Computed values

PtPd₂Te₃Se₃ (space group P3m1) was studied in BEEF-vdW, where its mean density of states in a window of roughly ±0.2 eV centred on EF equals 0.457 states/eV per atom.
TaIrSi(001) surface (space group Pnma) (14.5 Å film) was studied in r2SCAN+D3(BJ), where its mean density of states in a window of roughly ±0.2 eV centred on EF equals 0.562 states/eV per atom.
Within DFT (PBEsol), TaPt(001) surface (space group Pmma) (9.9 Å film) is found to have a mean density of states in a window of roughly ±0.2 eV centred on EF of 0.881 states/eV per atom.
Within r2SCAN meta-GGA, Sc2Zr2N3 (space group C2/m) is found to have a mean density of states in a window of roughly ±0.2 eV centred on EF of 0.360 states/eV per atom.
NbAuAl (space group P-6m2) was studied in DFT-LDA, where its mean density of states in a window of roughly ±0.2 eV centred on EF equals 0.657 states/eV per atom and its mean magnitude of the group velocity on the Fermi surface equals 2.697 10⁵ m/s.
CaZr₅N₆(010) surface (space group C2/m) (9.7 Å film) was studied in HSE06 hybrid DFT (remark: doubtful), where its mean density of states in a window of roughly ±0.2 eV centred on EF equals 0.263 states/eV per atom.
Within r2SCAN meta-GGA, the (001) surface of La2AsSe (space group I41/amd) (6.1 Å film) is found to have a mean density of states in a window of roughly ±0.2 eV centred on EF of 0.496 states/eV per atom.
dizirconium silicide(001) surface (space group I4/mmm) (7.6 Å film) was studied in r2SCAN+SOC, where its mean density of states in a window of roughly ±0.2 eV centred on EF equals 1.103 states/eV per atom.
Within DFT (PBEsol), a thin film exposing the (11-20) face of MgZnIn (about 9 Å thick, with Tl for the outermost In) is found to have a mean density of states in a window of roughly ±0.2 eV centred on EF of 0.394 states/eV per atom.
Within HSE06 hybrid DFT, TaGeSb(100) surface (space group P4/nmm) (9.3 Å film) is found to have a mean density of states in a window of roughly ±0.2 eV centred on EF of 0.447 states/eV per atom.
Within DFT (PBEsol), the (11-20) surface of KSmS2 (space group R-3m) (6.2 Å film) is found to have a mean density of states in a window of roughly ±0.2 eV centred on EF of 2.152 states/eV per atom, a spin polarization P close to the Fermi level of 99.99 % and a maximum spin magnetic moment on a single atom of 5.315 μB.
Within DFT (PBEsol), AgSbSe₃(100) surface (space group C2/m) (13.6 Å film) is found to have a mean density of states in a window of roughly ±0.2 eV centred on EF of 0.557 states/eV per atom.